Relaxed structures from a DFT study of Ar at the Σ7 (321)[-111] symmetric tilt grain boundary in bcc Mo

They can include metastable forms and reference structures, such as a clean host or a free molecule. Learned potentials proposed many of the starting structures, and made any amorphous part.

A slab (ArMo150), relaxed in r2SCAN with the first 20 atoms held:
151
Lattice="7.2764 6.8065 0 -6.3669 6.8065 0 0 0 37.22" pbc="T T F"
Mo 0.014 1.483 17.141
Mo -3.624 8.29 17.141
Mo -0.895 8.29 17.141
Mo 1.833 8.29 17.141
Mo 4.562 8.29 17.141
Mo -2.746 5.765 18.059
Mo -0.018 5.765 18.059
Mo 2.711 5.765 18.059
Mo 5.44 5.765 18.059
Mo 1.801 12.571 18.059
Mo -0.871 1.008 19.441
Mo -4.51 7.814 19.441
Mo -1.781 7.814 19.441
Mo 0.948 7.814 19.441
Mo 3.676 7.814 19.441
Mo -1.858 3.556 19.504
Mo 0.871 3.555 19.504
Mo 3.599 3.556 19.504
Mo -0.039 10.362 19.504
Mo 2.69 10.362 19.504
Mo -2.734 5.774 6.503
Mo -0.006 5.774 6.503
Mo 2.723 5.774 6.503
Mo 5.452 5.774 6.503
Mo 1.813 12.581 6.503
Mo -1.853 3.375 7.245
Mo 0.876 3.375 7.245
Mo 3.605 3.375 7.245
Mo -0.033 10.181 7.245
Mo 2.695 10.181 7.245
Mo -4.537 7.757 7.955
Mo -1.808 7.757 7.955
Mo 0.921 7.757 7.955
Mo 3.649 7.757 7.955
Mo 6.378 7.757 7.955
Mo -3.6 5.328 8.82
Mo -0.872 5.328 8.82
Mo 1.857 5.329 8.82
Mo 4.586 5.328 8.82
Mo 0.947 12.135 8.82
Mo -2.687 2.897 9.653
Mo 0.042 2.897 9.653
Mo 2.77 2.898 9.653
Mo -0.868 9.704 9.653
Mo 1.861 9.704 9.653
Mo -5.423 7.271 10.501
Mo -2.695 7.271 10.501
Mo 0.034 7.271 10.501
Mo 2.763 7.271 10.501
Mo 5.491 7.271 10.501
Mo -1.807 4.832 11.369
Mo 0.922 4.832 11.369
Mo 3.651 4.832 11.369
Mo 0.012 11.638 11.369
Mo 2.741 11.638 11.369
Mo -0.898 2.402 12.2
Mo 1.83 2.402 12.2
Mo -1.808 9.209 12.2
Mo 0.921 9.209 12.2
Mo 3.649 9.209 12.2
Mo -3.63 6.78 13.039
Mo -0.901 6.78 13.039
Mo 1.827 6.78 13.039
Mo 4.556 6.78 13.039
Mo 0.918 13.586 13.039
Mo -2.714 4.348 13.891
Mo 0.015 4.348 13.892
Mo 2.744 4.348 13.892
Mo -0.895 11.154 13.891
Mo 1.834 11.154 13.891
Mo 0.92 1.928 14.705
Mo -2.718 8.734 14.705
Mo 0.011 8.734 14.705
Mo 2.739 8.734 14.705
Mo 5.468 8.734 14.705
Mo -4.545 6.285 15.542
Mo -1.817 6.285 15.542
Mo 0.912 6.285 15.542
Mo 3.64 6.285 15.543
Mo 6.369 6.285 15.542
Mo -0.895 3.864 16.473
Mo 1.834 3.864 16.473
Mo -1.804 10.671 16.473
Mo 0.924 10.671 16.473
Mo 3.653 10.671 16.473
Mo -2.749 5.81 20.867
Mo -0.021 5.81 20.866
Mo 2.708 5.81 20.866
Mo 5.437 5.811 20.867
Mo 1.799 12.617 20.866
Mo 0.005 1.532 21.752
Mo -3.633 8.338 21.752
Mo -0.904 8.338 21.752
Mo 1.824 8.338 21.752
Mo 4.553 8.338 21.752
Mo -3.628 3.907 22.44
Mo -0.9 3.907 22.44
Mo 1.829 3.907 22.44
Mo -1.809 10.713 22.44
Mo 0.919 10.713 22.439
Mo -4.562 6.333 23.366
Mo -1.833 6.333 23.366
Mo 0.896 6.332 23.366
Mo 3.624 6.333 23.366
Mo 6.353 6.333 23.366
Mo -1.83 1.972 24.19
Mo 0.898 1.971 24.19
Mo -2.74 8.778 24.19
Mo -0.011 8.778 24.19
Mo 2.717 8.778 24.19
Mo -2.733 4.387 25.006
Mo -0.004 4.387 25.006
Mo 2.724 4.386 25.005
Mo -0.914 11.193 25.005
Mo 1.815 11.193 25.006
Mo -0.007 0.013 25.861
Mo -3.645 6.819 25.86
Mo -0.916 6.819 25.859
Mo 1.812 6.818 25.858
Mo 4.54 6.819 25.858
Mo -0.895 2.455 26.722
Mo 1.834 2.454 26.722
Mo -1.804 9.261 26.721
Mo 0.924 9.261 26.721
Mo 3.653 9.261 26.721
Mo -4.524 4.882 27.568
Mo -1.796 4.88 27.567
Mo 0.934 4.879 27.568
Mo 3.662 4.879 27.568
Mo 0.024 11.687 27.568
Mo -5.438 7.316 28.403
Mo -2.711 7.315 28.403
Mo 0.019 7.315 28.401
Mo 2.746 7.315 28.401
Mo 5.474 7.316 28.402
Mo -2.735 2.937 29.269
Mo -0.007 2.935 29.268
Mo 2.723 2.931 29.273
Mo -0.913 9.741 29.27
Mo 1.815 9.744 29.27
Mo -3.695 5.365 29.978
Mo -0.964 5.359 29.975
Mo 1.763 5.358 29.975
Mo 4.49 5.357 29.974
Mo 0.853 12.167 29.973
Mo -4.56 7.761 30.727
Mo -1.836 7.756 30.718
Mo 0.883 7.757 30.719
Mo 3.606 7.757 30.719
Mo 6.324 7.756 30.711
Ar 1.589 1.868 33.977

A slab (ArMo150), relaxed in r2SCAN with the first 20 atoms held:
151
Lattice="7.2764 6.8065 0 -6.3669 6.8065 0 0 0 37.22" pbc="T T F"
Mo 0.014 1.483 17.141
Mo -3.624 8.29 17.141
Mo -0.895 8.29 17.141
Mo 1.833 8.29 17.141
Mo 4.562 8.29 17.141
Mo -2.746 5.765 18.059
Mo -0.018 5.765 18.059
Mo 2.711 5.765 18.059
Mo 5.44 5.765 18.059
Mo 1.801 12.571 18.059
Mo -0.871 1.008 19.441
Mo -4.51 7.814 19.441
Mo -1.781 7.814 19.441
Mo 0.948 7.814 19.441
Mo 3.676 7.814 19.441
Mo -1.858 3.556 19.504
Mo 0.871 3.555 19.504
Mo 3.599 3.556 19.504
Mo -0.039 10.362 19.504
Mo 2.69 10.362 19.504
Ar 2.527 6.793 3.26
Mo -2.738 5.774 6.503
Mo -0.019 5.774 6.511
Mo 2.738 5.778 6.495
Mo 5.462 5.773 6.503
Mo 1.815 12.581 6.503
Mo -1.854 3.373 7.246
Mo 0.877 3.377 7.247
Mo 3.605 3.38 7.242
Mo -0.031 10.181 7.245
Mo 2.696 10.181 7.245
Mo -4.535 7.76 7.955
Mo -1.809 7.76 7.955
Mo 0.919 7.758 7.956
Mo 3.65 7.755 7.952
Mo 6.38 7.758 7.955
Mo -3.6 5.329 8.821
Mo -0.873 5.329 8.82
Mo 1.858 5.33 8.819
Mo 4.586 5.329 8.819
Mo 0.949 12.135 8.822
Mo -2.687 2.898 9.653
Mo 0.042 2.899 9.653
Mo 2.77 2.9 9.653
Mo -0.868 9.705 9.653
Mo 1.861 9.703 9.653
Mo -5.423 7.271 10.501
Mo -2.695 7.272 10.501
Mo 0.034 7.271 10.5
Mo 2.763 7.271 10.5
Mo 5.492 7.271 10.501
Mo -1.807 4.832 11.37
Mo 0.922 4.833 11.367
Mo 3.651 4.833 11.368
Mo 0.013 11.639 11.369
Mo 2.741 11.639 11.37
Mo -0.898 2.403 12.2
Mo 1.831 2.403 12.2
Mo -1.808 9.209 12.2
Mo 0.921 9.209 12.2
Mo 3.649 9.209 12.2
Mo -3.63 6.781 13.039
Mo -0.901 6.78 13.039
Mo 1.827 6.78 13.039
Mo 4.556 6.78 13.039
Mo 0.918 13.587 13.039
Mo -2.714 4.348 13.891
Mo 0.015 4.348 13.892
Mo 2.743 4.348 13.891
Mo -0.895 11.154 13.891
Mo 1.834 11.154 13.891
Mo 0.92 1.928 14.705
Mo -2.718 8.735 14.705
Mo 0.011 8.734 14.705
Mo 2.74 8.735 14.705
Mo 5.468 8.734 14.705
Mo -4.545 6.285 15.542
Mo -1.817 6.285 15.542
Mo 0.912 6.285 15.543
Mo 3.64 6.285 15.543
Mo 6.369 6.285 15.542
Mo -0.895 3.864 16.473
Mo 1.834 3.864 16.474
Mo -1.804 10.671 16.473
Mo 0.924 10.671 16.473
Mo 3.653 10.671 16.473
Mo -2.749 5.81 20.866
Mo -0.02 5.81 20.866
Mo 2.708 5.81 20.867
Mo 5.437 5.81 20.866
Mo 1.799 12.617 20.866
Mo 0.006 1.531 21.752
Mo -3.632 8.338 21.752
Mo -0.904 8.338 21.752
Mo 1.825 8.338 21.752
Mo 4.553 8.338 21.752
Mo -3.628 3.907 22.44
Mo -0.899 3.906 22.44
Mo 1.83 3.906 22.44
Mo -1.809 10.713 22.44
Mo 0.92 10.713 22.44
Mo -4.561 6.332 23.366
Mo -1.832 6.332 23.366
Mo 0.896 6.332 23.366
Mo 3.625 6.332 23.366
Mo 6.354 6.332 23.366
Mo -1.829 1.971 24.19
Mo 0.899 1.971 24.19
Mo -2.739 8.777 24.19
Mo -0.01 8.778 24.19
Mo 2.718 8.777 24.19
Mo -2.733 4.386 25.006
Mo -0.004 4.386 25.006
Mo 2.725 4.386 25.006
Mo -0.913 11.192 25.006
Mo 1.815 11.192 25.006
Mo -0.006 0.011 25.859
Mo -3.644 6.818 25.859
Mo -0.916 6.818 25.859
Mo 1.813 6.818 25.859
Mo 4.542 6.818 25.859
Mo -0.894 2.454 26.722
Mo 1.835 2.454 26.722
Mo -1.804 9.26 26.722
Mo 0.925 9.26 26.722
Mo 3.654 9.26 26.722
Mo -4.523 4.879 27.568
Mo -1.794 4.879 27.568
Mo 0.934 4.879 27.568
Mo 3.663 4.879 27.568
Mo 0.025 11.685 27.568
Mo -5.439 7.314 28.402
Mo -2.71 7.314 28.402
Mo 0.019 7.314 28.402
Mo 2.747 7.314 28.402
Mo 5.476 7.314 28.402
Mo -2.733 2.934 29.27
Mo -0.005 2.934 29.27
Mo 2.724 2.934 29.27
Mo -0.914 9.74 29.27
Mo 1.814 9.74 29.27
Mo -3.694 5.359 29.975
Mo -0.965 5.359 29.975
Mo 1.764 5.359 29.975
Mo 4.492 5.359 29.975
Mo 0.854 12.166 29.975
Mo -4.574 7.757 30.719
Mo -1.846 7.757 30.719
Mo 0.883 7.757 30.719
Mo 3.611 7.757 30.719
Mo 6.34 7.757 30.719

A slab (ArMo150), relaxed in r2SCAN with the first 20 atoms held:
151
Lattice="7.2764 6.8065 0 -6.3669 6.8065 0 0 0 37.22" pbc="T T F"
Mo 0.014 1.483 17.141
Mo -3.624 8.29 17.141
Mo -0.895 8.29 17.141
Mo 1.833 8.29 17.141
Mo 4.562 8.29 17.141
Mo -2.746 5.765 18.059
Mo -0.018 5.765 18.059
Mo 2.711 5.765 18.059
Mo 5.44 5.765 18.059
Mo 1.801 12.571 18.059
Mo -0.871 1.008 19.441
Mo -4.51 7.814 19.441
Mo -1.781 7.814 19.441
Mo 0.948 7.814 19.441
Mo 3.676 7.814 19.441
Mo -1.858 3.556 19.504
Mo 0.871 3.555 19.504
Mo 3.599 3.556 19.504
Mo -0.039 10.362 19.504
Mo 2.69 10.362 19.504
Mo -2.734 5.774 6.503
Mo -0.006 5.774 6.503
Mo 2.723 5.774 6.503
Mo 5.452 5.774 6.503
Mo 1.813 12.581 6.503
Mo -1.853 3.375 7.245
Mo 0.876 3.375 7.245
Mo 3.605 3.375 7.245
Mo -0.033 10.181 7.245
Mo 2.695 10.181 7.245
Mo -4.537 7.757 7.955
Mo -1.808 7.757 7.955
Mo 0.921 7.757 7.955
Mo 3.649 7.757 7.955
Mo 6.378 7.757 7.955
Mo -3.6 5.328 8.82
Mo -0.872 5.328 8.82
Mo 1.857 5.329 8.82
Mo 4.586 5.328 8.82
Mo 0.947 12.135 8.82
Mo -2.687 2.897 9.653
Mo 0.042 2.897 9.653
Mo 2.77 2.897 9.653
Mo -0.868 9.704 9.653
Mo 1.861 9.704 9.653
Mo -5.423 7.271 10.501
Mo -2.695 7.271 10.501
Mo 0.034 7.271 10.501
Mo 2.763 7.271 10.501
Mo 5.491 7.271 10.501
Mo -1.807 4.832 11.369
Mo 0.922 4.832 11.369
Mo 3.651 4.832 11.369
Mo 0.012 11.638 11.369
Mo 2.741 11.638 11.369
Mo -0.898 2.402 12.2
Mo 1.83 2.402 12.2
Mo -1.808 9.209 12.2
Mo 0.921 9.209 12.2
Mo 3.649 9.209 12.2
Mo -3.63 6.78 13.039
Mo -0.901 6.78 13.039
Mo 1.827 6.78 13.039
Mo 4.556 6.78 13.039
Mo 0.918 13.586 13.039
Mo -2.714 4.348 13.892
Mo 0.015 4.348 13.892
Mo 2.744 4.348 13.892
Mo -0.895 11.154 13.891
Mo 1.834 11.154 13.891
Mo 0.92 1.928 14.705
Mo -2.718 8.734 14.705
Mo 0.011 8.734 14.705
Mo 2.739 8.734 14.705
Mo 5.468 8.734 14.705
Mo -4.545 6.285 15.542
Mo -1.817 6.285 15.542
Mo 0.912 6.285 15.542
Mo 3.64 6.285 15.543
Mo 6.369 6.285 15.542
Mo -0.895 3.864 16.473
Mo 1.834 3.864 16.473
Mo -1.804 10.671 16.473
Mo 0.924 10.671 16.473
Mo 3.653 10.671 16.473
Mo -2.749 5.81 20.867
Mo -0.02 5.81 20.866
Mo 2.708 5.81 20.866
Mo 5.437 5.811 20.867
Mo 1.799 12.617 20.866
Mo 0.005 1.531 21.752
Mo -3.633 8.338 21.752
Mo -0.904 8.338 21.752
Mo 1.824 8.338 21.752
Mo 4.553 8.338 21.752
Mo -3.628 3.907 22.44
Mo -0.9 3.907 22.44
Mo 1.829 3.907 22.44
Mo -1.809 10.713 22.44
Mo 0.919 10.713 22.439
Mo -4.562 6.332 23.366
Mo -1.833 6.332 23.366
Mo 0.896 6.332 23.366
Mo 3.624 6.332 23.366
Mo 6.353 6.332 23.366
Mo -1.83 1.971 24.19
Mo 0.898 1.971 24.19
Mo -2.74 8.778 24.19
Mo -0.011 8.778 24.19
Mo 2.717 8.778 24.19
Mo -2.733 4.386 25.006
Mo -0.004 4.386 25.006
Mo 2.724 4.385 25.005
Mo -0.914 11.193 25.005
Mo 1.815 11.193 25.005
Mo -0.007 0.012 25.861
Mo -3.645 6.818 25.86
Mo -0.916 6.818 25.859
Mo 1.812 6.818 25.858
Mo 4.54 6.818 25.858
Mo -0.895 2.454 26.722
Mo 1.834 2.453 26.723
Mo -1.804 9.26 26.722
Mo 0.925 9.261 26.721
Mo 3.653 9.261 26.721
Mo -4.524 4.881 27.568
Mo -1.796 4.88 27.567
Mo 0.934 4.878 27.568
Mo 3.662 4.879 27.568
Mo 0.024 11.687 27.568
Mo -5.438 7.315 28.403
Mo -2.711 7.315 28.403
Mo 0.019 7.314 28.4
Mo 2.746 7.314 28.401
Mo 5.474 7.315 28.402
Mo -2.735 2.937 29.269
Mo -0.007 2.934 29.268
Mo 2.723 2.93 29.274
Mo -0.913 9.741 29.27
Mo 1.815 9.743 29.27
Mo -3.694 5.364 29.977
Mo -0.964 5.358 29.975
Mo 1.763 5.358 29.975
Mo 4.49 5.357 29.974
Mo 0.854 12.166 29.973
Mo -4.56 7.76 30.728
Mo -1.835 7.756 30.718
Mo 0.883 7.756 30.719
Mo 3.606 7.757 30.719
Mo 6.324 7.756 30.711
Ar 1.626 1.571 34.025

A slab (ArMo149), relaxed in r2SCAN with the first 20 atoms held:
150
Lattice="7.2764 6.8065 0 -6.3669 6.8065 0 0 0 37.22" pbc="T T F"
Mo 0.014 1.483 17.141
Mo -3.624 8.29 17.141
Mo -0.895 8.29 17.141
Mo 1.833 8.29 17.141
Mo 4.562 8.29 17.141
Mo -2.746 5.765 18.059
Mo -0.018 5.765 18.059
Mo 2.711 5.765 18.059
Mo 5.44 5.765 18.059
Mo 1.801 12.571 18.059
Mo -0.871 1.008 19.441
Mo -4.51 7.814 19.441
Mo -1.781 7.814 19.441
Mo 0.948 7.814 19.441
Mo 3.676 7.814 19.441
Mo -1.858 3.556 19.504
Mo 0.871 3.555 19.504
Mo 3.599 3.556 19.504
Mo -0.039 10.362 19.504
Mo 2.69 10.362 19.504
Mo -2.723 5.766 6.533
Mo 0.033 5.805 6.517
Mo 5.475 5.805 6.545
Mo 1.835 12.61 6.515
Mo 2.719 5.815 6.574
Mo 2.637 10.211 7.223
Mo -1.818 3.375 7.259
Mo 0.829 3.359 7.288
Mo 0.031 10.186 7.272
Mo 3.6 7.768 7.938
Mo -1.828 7.728 8.024
Mo 6.345 7.738 7.955
Mo -4.556 7.755 8.029
Mo 0.896 7.76 7.95
Mo -3.607 5.315 8.832
Mo -0.874 5.349 8.826
Mo 1.881 5.309 8.83
Mo 4.59 5.315 8.81
Mo 0.944 12.126 8.835
Mo -2.687 2.9 9.65
Mo 2.791 2.893 9.623
Mo -0.89 9.705 9.646
Mo 0.043 2.899 9.662
Mo 1.861 9.709 9.671
Mo -5.433 7.272 10.509
Mo -2.691 7.27 10.505
Mo 0.041 7.268 10.517
Mo 2.762 7.274 10.501
Mo 5.48 7.263 10.496
Mo -1.807 4.833 11.373
Mo 0.92 4.833 11.366
Mo 3.647 4.828 11.363
Mo 0.01 11.639 11.372
Mo 2.742 11.633 11.374
Mo -0.898 2.406 12.201
Mo 1.84 2.407 12.181
Mo -1.806 9.211 12.196
Mo 0.917 9.209 12.197
Mo 3.655 9.205 12.202
Mo -3.629 6.785 13.04
Mo -0.899 6.778 13.044
Mo 1.832 6.78 13.045
Mo 4.553 6.775 13.038
Mo 0.916 13.593 13.038
Mo -2.715 4.347 13.894
Mo 0.019 4.341 13.889
Mo 2.743 4.346 13.887
Mo -0.895 11.154 13.892
Mo 1.835 11.152 13.891
Mo 0.918 1.926 14.712
Mo -2.723 8.733 14.7
Mo 0.009 8.735 14.704
Mo 2.739 8.732 14.705
Mo 5.467 8.734 14.706
Mo -4.546 6.283 15.542
Mo -1.816 6.285 15.542
Mo 0.911 6.284 15.543
Mo 3.64 6.282 15.544
Mo 6.369 6.283 15.541
Mo -0.896 3.864 16.474
Mo 1.833 3.864 16.474
Mo -1.806 10.67 16.472
Mo 0.924 10.671 16.474
Mo 3.653 10.67 16.474
Mo -2.749 5.811 20.866
Mo -0.02 5.811 20.867
Mo 2.71 5.81 20.866
Mo 5.438 5.81 20.865
Mo 1.799 12.616 20.866
Mo 0.005 1.532 21.751
Mo -3.632 8.338 21.752
Mo -0.904 8.338 21.751
Mo 1.825 8.338 21.752
Mo 4.554 8.338 21.752
Mo -3.628 3.906 22.439
Mo -0.899 3.907 22.439
Mo 1.829 3.907 22.439
Mo -1.808 10.713 22.44
Mo 0.92 10.713 22.44
Mo -4.561 6.332 23.365
Mo -1.833 6.333 23.366
Mo 0.896 6.333 23.366
Mo 3.625 6.332 23.366
Mo 6.354 6.332 23.366
Mo -1.83 1.972 24.19
Mo 0.899 1.972 24.19
Mo -2.739 8.778 24.19
Mo -0.01 8.778 24.19
Mo 2.719 8.778 24.19
Mo -2.732 4.387 25.005
Mo -0.004 4.387 25.005
Mo 2.725 4.387 25.005
Mo -0.914 11.192 25.005
Mo 1.815 11.193 25.005
Mo -0.006 0.012 25.858
Mo -3.644 6.819 25.861
Mo -0.916 6.819 25.859
Mo 1.813 6.819 25.859
Mo 4.542 6.818 25.858
Mo -0.894 2.455 26.721
Mo 1.835 2.455 26.722
Mo -1.804 9.261 26.722
Mo 0.925 9.261 26.721
Mo 3.654 9.261 26.721
Mo -4.523 4.88 27.568
Mo -1.795 4.881 27.568
Mo 0.934 4.88 27.567
Mo 3.663 4.879 27.567
Mo 0.025 11.686 27.567
Mo -5.44 7.316 28.402
Mo -2.709 7.316 28.403
Mo 0.019 7.315 28.403
Mo 2.748 7.315 28.401
Mo 5.476 7.315 28.401
Mo -2.732 2.937 29.27
Mo -0.006 2.937 29.269
Mo 2.722 2.935 29.268
Mo -0.914 9.738 29.272
Mo 1.816 9.741 29.27
Mo -3.693 5.361 29.974
Mo -0.965 5.365 29.978
Mo 1.765 5.359 29.975
Mo 4.493 5.359 29.974
Mo 0.853 12.164 29.974
Mo -4.587 7.756 30.712
Mo -1.833 7.761 30.726
Mo 0.893 7.756 30.718
Mo 3.613 7.757 30.719
Mo 6.336 7.757 30.719
Ar -2.015 8.873 33.967

A slab (Mo150), relaxed in r2SCAN with the first 20 atoms held:
150
Lattice="7.2764 6.8065 0 -6.3669 6.8065 0 0 0 37.22" pbc="T T F"
Mo 0.014 1.483 17.141
Mo -3.624 8.29 17.141
Mo -0.895 8.29 17.141
Mo 1.833 8.29 17.141
Mo 4.562 8.29 17.141
Mo -2.746 5.765 18.059
Mo -0.018 5.765 18.059
Mo 2.711 5.765 18.059
Mo 5.44 5.765 18.059
Mo 1.801 12.571 18.059
Mo -0.871 1.008 19.441
Mo -4.51 7.814 19.441
Mo -1.781 7.814 19.441
Mo 0.948 7.814 19.441
Mo 3.676 7.814 19.441
Mo -1.858 3.556 19.504
Mo 0.871 3.555 19.504
Mo 3.599 3.556 19.504
Mo -0.039 10.362 19.504
Mo 2.69 10.362 19.504
Mo -2.722 5.766 6.533
Mo 0.034 5.805 6.517
Mo 5.476 5.805 6.545
Mo 1.836 12.609 6.515
Mo 2.719 5.815 6.574
Mo 2.638 10.21 7.223
Mo -1.817 3.375 7.259
Mo 0.83 3.358 7.289
Mo 0.032 10.186 7.272
Mo 3.601 7.768 7.938
Mo -1.827 7.727 8.024
Mo 6.346 7.738 7.955
Mo -4.556 7.755 8.03
Mo 0.896 7.76 7.95
Mo -3.606 5.315 8.833
Mo -0.873 5.349 8.826
Mo 1.882 5.309 8.83
Mo 4.59 5.315 8.81
Mo 0.945 12.126 8.836
Mo -2.686 2.9 9.65
Mo 2.791 2.893 9.623
Mo -0.889 9.705 9.646
Mo 0.044 2.899 9.662
Mo 1.862 9.709 9.671
Mo -5.432 7.272 10.509
Mo -2.69 7.269 10.505
Mo 0.042 7.268 10.517
Mo 2.763 7.274 10.501
Mo 5.481 7.263 10.496
Mo -1.806 4.833 11.373
Mo 0.921 4.833 11.366
Mo 3.648 4.828 11.363
Mo 0.011 11.638 11.372
Mo 2.743 11.633 11.375
Mo -0.898 2.406 12.202
Mo 1.841 2.407 12.181
Mo -1.806 9.21 12.196
Mo 0.917 9.208 12.197
Mo 3.655 9.204 12.202
Mo -3.628 6.785 13.04
Mo -0.898 6.778 13.044
Mo 1.832 6.779 13.045
Mo 4.554 6.775 13.038
Mo 0.916 13.592 13.038
Mo -2.715 4.347 13.895
Mo 0.019 4.341 13.889
Mo 2.743 4.346 13.887
Mo -0.895 11.154 13.893
Mo 1.835 11.152 13.892
Mo 0.918 1.926 14.713
Mo -2.723 8.733 14.7
Mo 0.01 8.735 14.704
Mo 2.739 8.732 14.705
Mo 5.467 8.734 14.706
Mo -4.546 6.283 15.542
Mo -1.816 6.285 15.543
Mo 0.912 6.284 15.543
Mo 3.641 6.282 15.544
Mo 6.369 6.283 15.541
Mo -0.895 3.864 16.474
Mo 1.833 3.864 16.474
Mo -1.806 10.67 16.473
Mo 0.925 10.67 16.474
Mo 3.653 10.671 16.475
Mo -2.752 5.809 20.867
Mo -0.022 5.81 20.867
Mo 2.708 5.81 20.866
Mo 5.436 5.81 20.865
Mo 1.798 12.614 20.864
Mo 0.001 1.531 21.747
Mo -0.903 8.335 21.75
Mo -3.639 8.337 21.753
Mo 1.826 8.337 21.751
Mo 4.554 8.338 21.753
Mo -3.629 3.906 22.442
Mo -0.901 3.905 22.439
Mo 1.829 3.906 22.44
Mo -1.808 10.711 22.438
Mo 0.92 10.711 22.439
Mo -4.562 6.33 23.367
Mo -1.834 6.331 23.366
Mo 0.896 6.33 23.366
Mo 3.625 6.332 23.366
Mo 6.353 6.332 23.363
Mo -1.828 1.967 24.197
Mo 0.898 1.972 24.201
Mo -2.733 8.777 24.181
Mo -0.008 8.774 24.189
Mo 2.72 8.773 24.193
Mo -2.732 4.385 25.013
Mo -0.01 4.395 25.005
Mo 2.727 4.386 24.997
Mo -0.912 11.19 25.009
Mo 1.816 11.19 25.01
Mo -3.642 6.813 25.858
Mo -0.915 6.821 25.861
Mo 1.812 6.817 25.865
Mo 4.541 6.817 25.862
Mo 7.27 6.806 25.863
Mo -0.905 2.448 26.733
Mo 1.817 2.443 26.678
Mo -1.799 9.254 26.711
Mo 0.926 9.26 26.721
Mo 3.648 9.262 26.732
Mo -4.52 4.882 27.573
Mo -1.795 4.88 27.573
Mo 0.931 4.873 27.55
Mo 3.663 4.88 27.557
Mo 0.023 11.684 27.57
Mo -5.444 7.306 28.391
Mo -2.706 7.317 28.398
Mo 0.031 7.306 28.415
Mo 2.757 7.308 28.419
Mo 5.483 7.319 28.405
Mo 2.695 2.928 29.203
Mo -0.035 2.948 29.269
Mo -0.877 9.739 29.296
Mo 1.824 9.745 29.274
Mo 4.524 9.742 29.279
Mo 4.505 5.314 30.037
Mo -3.684 5.38 30.007
Mo -0.943 5.356 29.981
Mo 0.889 12.171 29.987
Mo 1.781 5.354 30.052
Mo 0.888 7.741 30.749
Mo 3.601 7.737 30.73
Mo 6.347 7.736 30.71
Mo -4.556 7.787 30.741
Mo -1.855 7.842 30.76
Mo 3.463 3.396 31.418
